Calculated properties

compound; space group; experiment; theory; result
Ge2VF8; P-1; -; r²SCAN+U+rVV10; "gap slope with pressure -218 meV/GPa; theoretical gap slope with log volume 2.75 eV; theoretical least direct gap slope with log volume 2.72 eV; log moment slope with log volume 0.01; hydrostatic bulk modulus 12.6 GPa"
CsMnGe2Br8; P-1; -; r²SCAN+U+rVV10; "Curie temperature 22 K; mean field temperature 50 K; Curie Weiss temperature 50 K; magnon bandwidth 13 meV; spin wave stiffness 19 meV Å²; exchange stiffness 0.08 pJ/m"
LaNi3B; Imma; -; DFT (r2SCAN); resistivity times mean free path along worst axis 34.5 ×10⁻¹⁶ Ω m²
La4Cu4O4SeS3; P4mm; -; DFT (r2SCAN); "hole mass (in the ab plane) 0.80 m_e; hole mass (along c) 4.3 m_e"
PuSF; P4/nmm; -; hybrid DFT (HSE06); theoretical band gap 0.36 eV
YHf2NiCu2Al3; Amm2; -; DFT (r2SCAN); states at the Fermi level 0.58 per eV per atom
K2ErBiTe4; P2/m; -; r²SCAN+rVV10; "electrons per atom (filled shells, Te 5s) 1.8; band centre from the valence band top (filled shells, Te 5s) -9.89 eV; electrons per atom (filled shells, Te 5p) 4.8; band centre from the valence band top (filled shells, Te 5p) -1.41 eV"
barium tetrafluorostannate; Amm2; BaSnF4 (tetragonal, P4/nmm): density = 5.15 g/cm³ (X-ray density); DFT (r2SCAN); "shear modulus 15.8 GPa; Young's modulus 42.3 GPa; Poisson ratio 0.34; density 4.81 g/cm³; hydrostatic bulk modulus 41.3 GPa; universal anisotropy index 0.59"